DFT results

[GGA-PBEsol] NaHg2GaS4 (I-42m): hole mass (harmonic mean over directions) = 0.329 m_e
[r2SCAN+D3(BJ)] C6HF2N3O6 (C2) (remark: doubtful): hole mass (harmonic mean over directions) = 3.721 m_e
[rVV10] C8H18As2O4 (C2/m) (remark: doubtful): hole mass (harmonic mean over directions) = 3.537 m_e
[GGA-PBEsol] LaCuOS (lanthanum copper oxysulfide) (P4/nmm), constrained to the LaCuOSe lattice: hole mass (harmonic mean over directions) = 0.788 m_e
[mTASK] LaAlSiO (P63mc), at 7.5 GPa: hole mass (harmonic mean over directions) = 0.876 m_e
[DFT-LDA] C26H26Br2N2Te3 (P-1) (remark: doubtful): hole mass (harmonic mean over directions) = 2.716 m_e
[PBEsol+D3(BJ)] ordered Ga0.2Al0.8P0.8As0.2 (I-4): hole mass (harmonic mean over directions) = 0.302 m_e
[GGA-PBEsol] ordered AgZnAl0.5Ga0.5Se3 (P1), ε_[010] = -4.5%, uniaxial (remark: doubtful: the gap is so narrow that the bands may be inverted): hole mass (harmonic mean over directions) = 0.775 m_e
[DFT-LDA] NaAu3ZrTe4 (P-42m), (100)-plane biaxial strain: -2.4%: hole mass (harmonic mean over directions) = 0.584 m_e
[r2SCAN+D4] C5H10CdN4O4S2 (P212121), at 4 GPa (remark: doubtful): hole mass (harmonic mean over directions) = 3.606 m_e
[r²SCAN] KLuS2 (potassium lutetium sulfide) (R-3m): hole mass (harmonic mean over directions) = 0.529 m_e, shear modulus (Hill average) = 33.39 GPa, Young's modulus (Hill average) = 81.92 GPa, elastic constant C11 = 104.7 GPa, elastic constant C12 = 26.19 GPa
[r2SCAN+D3(BJ)] C10H12O8 (P-1), at 2 GPa (remark: doubtful): hole mass (harmonic mean over directions) = 4.414 m_e
[r2SCAN+D3(BJ)] Mo3S3SeTe2 (Cm): hole mass (harmonic mean over directions) = 0.976 m_e
[r2SCAN+D3(BJ)] C12H4P2Se2 (P-1) (remark: doubtful): hole mass (harmonic mean over directions) = 1.951 m_e
[r²SCAN] Ag2CuPO4 (P1), ε_[001] = -1.6%, uniaxial: hole mass (harmonic mean over directions) = 2.657 m_e, energy relative to the unstrained cell = 0.793 meV/atom, uniaxial stress, positive in tension = -1.010 GPa
[DFT-LDA] β-oxygen (R-3m), (0001) in-plane biaxial strain of +2%, no out-of-plane cell relaxation (remark: doubtful): hole mass (harmonic mean over directions) = 3.256 m_e
[GGA-PBEsol] La2O3 (lanthanum oxide) (Pnma), (100)-plane biaxial strain: -1%: hole mass (harmonic mean over directions) = 2.280 m_e, energy relative to the unstrained cell = 2.005 meV/atom, mean in-plane stress, positive in tension = -1.972 GPa
[GGA-PBEsol] ordered AlP0.125As0.375Sb0.5 (C2), ε_[010] = +1.5%, uniaxial: hole mass (harmonic mean over directions) = 0.215 m_e
[r²SCAN] α-cristobalite germanium dioxide, (100)-plane biaxial strain: +2.4%: hole mass (harmonic mean over directions) = 2.875 m_e, energy relative to the unstrained cell = 1.448 meV/atom, mean in-plane stress, positive in tension = 1.080 GPa
[GGA-PBEsol] Cd2Sn3O8 (C2/m) (remark: doubtful): hole mass (harmonic mean over directions) = 2.621 m_e
[r2SCAN+D3(BJ)] C4Cl6 (R-3m), at 4.5 GPa: hole mass (harmonic mean over directions) = 1.164 m_e
[GGA-PBEsol] AgAsF4 (Pmn21), on the lattice of AgSbF4 (remark: doubtful): hole mass (harmonic mean over directions) = 3.890 m_e
[WC] Rb4NaInLi2Te4 (I-42m): hole mass (harmonic mean over directions) = 0.671 m_e
[HLE16] RbKZrCl6 (I-4) (remark: doubtful): hole mass (harmonic mean over directions) = 7.630 m_e